Computed values

formula	space group	theory	result
Bi5La6Se	C2/m	r2SCAN+rVV10	11 component of the elastic stiffness tensor in Voigt notation 96.5 GPa; 12 component of the elastic stiffness tensor in Voigt notation 29.0 GPa; 13 component of the elastic stiffness tensor in Voigt notation 42.3 GPa; 22 component of the elastic stiffness tensor in Voigt notation 96.5 GPa; 23 component of the elastic stiffness tensor in Voigt notation 42.5 GPa; 33 component of the elastic stiffness tensor in Voigt notation 83.0 GPa
O3Te	C2/m	r2SCAN+rVV10	11 component of the elastic stiffness tensor in Voigt notation 231 GPa; 12 component of the elastic stiffness tensor in Voigt notation 123 GPa; 13 component of the elastic stiffness tensor in Voigt notation 9.4 GPa; 22 component of the elastic stiffness tensor in Voigt notation 234 GPa; 23 component of the elastic stiffness tensor in Voigt notation 7.6 GPa; 33 component of the elastic stiffness tensor in Voigt notation 39.2 GPa
CuIn2	Fm-3m	r²SCAN	11 component of the elastic stiffness tensor in Voigt notation 113 GPa; 12 component of the elastic stiffness tensor in Voigt notation 49.2 GPa; 44 component of the elastic stiffness tensor in Voigt notation 34.9 GPa
Au3Ga8Tb3	Immm	r²SCAN	44 component of the elastic stiffness tensor in Voigt notation 54.2 GPa; 55 component of the elastic stiffness tensor in Voigt notation 41.3 GPa; 66 component of the elastic stiffness tensor in Voigt notation 50.5 GPa
KB5O6(OH)4·2H2O	Aea2	r2SCAN+rVV10	44 component of the elastic stiffness tensor in Voigt notation 10.6 GPa; 55 component of the elastic stiffness tensor in Voigt notation 5.0 GPa; 66 component of the elastic stiffness tensor in Voigt notation 7.6 GPa
CoYZn2	Cmcm	r²SCAN	11 component of the elastic stiffness tensor in Voigt notation 124 GPa; 12 component of the elastic stiffness tensor in Voigt notation 51.2 GPa; 13 component of the elastic stiffness tensor in Voigt notation 91.3 GPa; 22 component of the elastic stiffness tensor in Voigt notation 95.0 GPa; 23 component of the elastic stiffness tensor in Voigt notation 48.9 GPa; 33 component of the elastic stiffness tensor in Voigt notation 122 GPa
Al2O3	C2/c	r²SCAN	11 component of the elastic stiffness tensor in Voigt notation 336 GPa; 12 component of the elastic stiffness tensor in Voigt notation 161 GPa; 13 component of the elastic stiffness tensor in Voigt notation 163 GPa; 22 component of the elastic stiffness tensor in Voigt notation 332 GPa; 23 component of the elastic stiffness tensor in Voigt notation 168 GPa; 33 component of the elastic stiffness tensor in Voigt notation 301 GPa
CaNbO6V	P-31c	r²SCAN	11 component of the elastic stiffness tensor in Voigt notation 267 GPa; 12 component of the elastic stiffness tensor in Voigt notation 140 GPa; 13 component of the elastic stiffness tensor in Voigt notation 63.1 GPa; 33 component of the elastic stiffness tensor in Voigt notation 119 GPa; 44 component of the elastic stiffness tensor in Voigt notation 44.8 GPa; 15 component of the elastic stiffness tensor in Voigt notation 20.0 GPa